Computed values

TaW2Mo in P1, triclinic
functional: r²SCAN
crystallographic density D_x: 16.44 g/cc
formation energy with respect to competing phases: 11 meV atom⁻¹
cohesive energy per atom: 7.50 eV/atom
total density of states (TDOS) at E_F: 0.34 per eV per atom

E-phase TiNiSi
functional: r²SCAN
crystallographic density D_x: 5.76 g/cc
formation energy with respect to competing phases: -82 meV atom⁻¹
cohesive energy per atom: 5.52 eV/atom
total density of states (TDOS) at E_F: 0.12 per eV per atom

RbCu2I3 in Pnma, orthorhombic
functional: r2SCAN+rVV10
ΔE_f: -0.7 eV/atom

SrLaPd2As2O2(001) slab in P4mm, tetragonal, slab: large
functional: RPBE
RPBE E_ad(CO): -0.37 eV

CoPt3As8 in R-3, rhombohedral, H interstitial
functional: r²SCAN
total magnetic moment of the cell with one extra H atom relative to the pristine cell: 0.00 μB

W3Te2Se4 in Cmcm
functional: r²SCAN
shear modulus: 24 GPa
Young modulus: 58 GPa

CaMgGa2 in I-42d
functional: r2SCAN+rVV10
crystallographic density D_x: 3.25 g/cc
cohesive energy per atom: 2.56 eV/atom
total density of states (TDOS) at E_F: 0.427 per eV per atom

CoAl3(20-1) slab in C2/m, monoclinic, NSP calculation
functional: r²SCAN
surface energy σ: 1.7 J/m²

Be5Ge2Si3N10 in C222, (601) surface
functional: r²SCAN
surface energy σ: 2.9 J/m²

Al15Ti8IrO40 in P1, triclinic
functional: HSE06
total magnetic moment per atom: 0.0 μB per atom

CuNi2ScTe8 in P-3m1, trigonal
functional: r2SCAN+rVV10
total magnetic moment per atom: 0.0 μB per atom

Zr3WRe5(101) slab in Cmcm, orthorhombic
functional: r²SCAN
E_vac − E_F: 4.2 eV